First-principles data

## chalcopyrite BeSiP2
Boltzmann equation in r2SCAN results
ratio of coherence conductivity κc to total lattice thermal conductivity κL at 300 K (BTE with the r2SCAN functional): 0.40 %
r2SCAN Boltzmann-transport lattice thermal conductivity anisotropy (highest/lowest direction) at 300 K: 1.06
lowest directional κL at 300 K (r2SCAN, phonon BTE): 124.00 W/m-K
mean phonon Γ/ω at 300 K (r2SCAN BTE): 0.24 %
directionally averaged lattice contribution to the thermal conductivity at 300 K (DFT, r2SCAN): 126.3 W/m-K

## yttrium tungstate [#167]
r2SCAN results
bulk modulus B: 49 GPa

## Ba2PbTiO6 [Pmc21]
r2SCAN results
energy separation to the next conduction band at the CBM: 2.35 eV
smallest energy separation to the next band among states near the valence band maximum: 0.00 eV
hole effective mass in the lightest direction: 1.60 mₑ
hole effective mass in the heaviest direction: 3.33 mₑ
magnitude of the exchange splitting of the valence band edge: 0.00 eV
energy separation to the next band at the valence band maximum: 0.03 eV

## Hf8C3N2 [#12]
r2SCAN results
r2SCAN electron-phonon resistivity at 300 K in the lowest-resistivity direction: 31.71 uOhm cm

## Se5S [#5]
r2SCAN+D4 results
ΔEf: 0.02 eV atom⁻¹

## Mg2NO6H3 [#4]
r2SCAN+rVV10 results
mean atomic volume: 9.7 A^3/atom

## BiLaTeO6 [#19]
r2SCAN results
G-modulus: 39.2 GPa
modulus of elasticity in tension: 101 GPa

## ThYSbAs [#160], spin-orbit: if heavy
the Boltzmann equation for a metal (on r2SCAN's electron-phonon coupling, with PBEsol's spin-orbit correction) results
resistivity due to phonon scattering at 300 K, calculated with the r2SCAN functional and any correction for spin-orbit interaction: 29.33 uOhm cm
minimum over directions of the phonon-limited resistivity ρ at 300 K (r2SCAN, with SOC correction if any): 27.78 uOhm cm
maximum-to-minimum directional resistivity ratio from r2SCAN with any spin-orbit coupling correction: 1.09
electron λ_mfp (300 K, r2SCAN, any SOC correction applied): 7.3 nm
Drude relaxation time at 300 K: 11.4 fs
electrical resistivity of a square nanowire 8 nm wide at 300 K (r2SCAN, with any SOC correction): 58.2 uOhm cm

## ScCoSn [P-62m]
r2SCAN results
mean atomic volume: 17.5 A^3/atom

## HgAsP3 [P3m1]
a fit to the RPA's screening (on r2SCAN's bands) results
range-separation parameter: 1.22 Å⁻¹

## BiSr2F2 (101) surface [#139]
r2SCAN+rVV10 results
electron work function: 3.54 eV

## Nb4HfO8 [#194]
HSE06 results
remark: without LO-TO splitting
highest phonon wavenumber at q = 0 (without LO–TO splitting): 732 cm-1